According to DFT (PBEsol), Zn substituting for In (ZnIn) in InSn (Pmmn) (Zn doping level: 6.25%) has a mean dopant-site bond length (CN = 12) of 3.244 angstrom and a relative variation of the volume per atom of -1.115 %. According to DFT (PBEsol), Si substituting for Fe (SiFe) in L12 Fe$_3$Ga (Pm$\bar{3}$m) (1-in-24 replacement) has a mean dopant-site bond length (CN = 12) of 2.539 angstrom and a relative variation of the volume per atom of -0.414 %. At the r2SCAN meta-GGA level, Ca substituting for Mg (CaMg) in Mg$_2$Ga (P6$_3$/mmc) (1-in-36 replacement) shows a mean dopant-site bond length (CN = 12) of 3.278 angstrom and a relative variation of the volume per atom of 1.696 %. According to r2SCAN meta-GGA, Cu substituting for Co (CuCo) (site 3 of 5) in Co$_5$Pt$_2$Ni (R3m) (Cu doping level: 5%) has a mean dopant-site bond length (CN = 12) of 2.558 angstrom and a relative variation of the volume per atom of 0.140 %. At the r2SCAN meta-GGA level, Cd substituting for Mg (CdMg) (site 1 of 4) in Mg$_9$In$_2$Sn (P4/mmm) (1-in-36 replacement) shows a mean dopant-site bond length (CN = 12) of 3.160 angstrom and a relative variation of the volume per atom of 0.050 %. According to r2SCAN meta-GGA, Si substituting for Ge (SiGe) (12-fold site) in LaGe$_3$ (R$\bar{3}$m) (Si doping level: 11.1%) has a mean dopant-site bond length (CN = 12) of 3.100 angstrom and a relative variation of the volume per atom of -0.988 %. According to r2SCAN meta-GGA, Cs substituting for Ba (CsBa) (12-fold site) in Ba$_2$Nb$_2$O$_7$ (P2$_1$) (1-in-8 replacement) has a mean dopant-site bond length (CN = 12) of 3.231 angstrom. According to r2SCAN meta-GGA, Ca substituting for Ba (site 2 of 3) in Ba5Hf4S13 (I4/mmm) (1 in 10) (remark: doubtful: the result may have an error that comes from the set-up or the analysis) has a mean dopant-site bond length (CN = 12) of 3.481 angstrom. At the r2SCAN meta-GGA level, Li substituting for Cu (LiCu) (site 2 of 5) in NiAg$_2$Cu$_5$ (R3m) (Li doping level: 5%) shows a mean dopant-site bond length (CN = 12) of 2.593 angstrom and a relative variation of the volume per atom of 0.347 %. According to r2SCAN meta-GGA, Ca substituting for Ba (CaBa) (site 2 of 2) in Ba$_3$Sc$_2$BiO$_9$ (P$\bar{3}$m1) (1-in-6 replacement) (remark: doubtful: the result may have an error that comes from the set-up or the analysis) has a mean dopant-site bond length (CN = 12) of 2.927 angstrom. According to DFT (PBEsol), Bi substituting for Ba (BiBa) (site 1 of 2) in BaTiO$_3$ (barium titanate) (C222$_1$) (1-in-6 replacement) (remark: doubtful: the result may have an error that comes from the set-up or the analysis) has a mean dopant-site bond length (CN = 12) of 2.821 angstrom. At the r2SCAN meta-GGA level, Cd substituting for Pd (CdPd) in Pd$_3$In (Pm$\bar{3}$m) (1-in-24 replacement) shows a mean dopant-site bond length (CN = 12) of 2.856 angstrom and a relative variation of the volume per atom of 0.903 %. At the r2SCAN meta-GGA level, Zn substituting for In (ZnIn) (site 2 of 5) in NiAg$_8$In$_5$ (Amm2) (Zn doping level: 10%) shows a mean dopant-site bond length (CN = 12) of 2.879 angstrom and a relative variation of the volume per atom of -1.683 %. According to r2SCAN meta-GGA, Ca substituting for Ba (CaBa) (site 2 of 2) in Ba$_3$ScZr$_2$O$_9$ (P$\bar{3}$m1) (1-in-6 replacement) (remark: doubtful: the result may have an error that comes from the set-up or the analysis) has a mean dopant-site bond length (CN = 12) of 2.917 angstrom. At the DFT (PBEsol) level, Sc substituting for Ba (ScBa) in cubic barium zirconate (Pm$\bar{3}$m) (1-in-8 replacement) (remark: doubtful: the result may have an error that comes from the set-up or the analysis) shows a mean dopant-site bond length (CN = 12) of 2.859 angstrom. At the HSE06 hybrid DFT level, Tl substituting for K (TlK) in K$_2$LiGaF$_6$ (Fm$\bar{3}$m) (1-in-6 replacement) shows a mean dopant-site bond length (CN = 12) of 2.930 angstrom and a relative variation of the volume per atom of 2.782 %. According to HSE06 hybrid DFT, Si substituting for Bi (SiBi) in LaBiAl$_2$O$_6$ (Imm2) (1-in-4 replacement) (remark: doubtful: the result may have an error that comes from the set-up or the analysis) has a mean dopant-site bond length (CN = 12) of 2.571 angstrom. According to DFT (PBEsol), Sc substituting for Ba (site 2 of 3) in Ba3SrRu4O12 (Pm) (1 in 6) (remark: doubtful: the result may have an error that comes from the set-up or the analysis) has a mean dopant-site bond length (CN = 12) of 2.659 angstrom. According to DFT (PBEsol), Ge substituting for Co in L12 TiCo3 (Pm-3m) (1 in 24) (remark: doubtful: the cells may be in different spin or electronic states, so their differences needn't come from the stated change) has a mean dopant-site bond length (CN = 12) of 2.548 angstrom and a relative variation of the volume per atom of -0.563 %. According to r2SCAN meta-GGA, Co substituting for Pd (CoPd) (next to 2 Au and 10 Pd) in Pd$_7$Au (Fm$\bar{3}$m) (Co doping level: 14.3%) has a mean dopant-site bond length (CN = 12) of 2.765 angstrom. At the HSE06 hybrid DFT level, Sc substituting for Ba (ScBa) in Ba$_3$W$_2$O$_9$ (R$\bar{3}$c) (1-in-6 replacement) (remark: doubtful: the result may have an error that comes from the set-up or the analysis) shows a mean dopant-site bond length (CN = 12) of 2.774 angstrom. According to r2SCAN meta-GGA, Se_Te in tetragonal RbK2TeH (#123) (1 out of 8) has a mean dopant-site bond length (CN = 12) of 3.776 angstrom. According to r2SCAN meta-GGA, Zn substituting for Co (ZnCo) in Fe$_5$Co (P$\bar{3}$m1) (Zn doping level: 12.5%) (remark: doubtful: the cells may be in different spin or electronic states, so their differences needn't come from the stated change) has a mean dopant-site bond length (CN = 12) of 2.557 angstrom. According to r2SCAN meta-GGA, Hf substituting for Au (HfAu) in L12-ordered Au$_3$Cu (Hf doping level: 16.7%) has a mean dopant-site bond length (CN = 12) of 2.866 angstrom.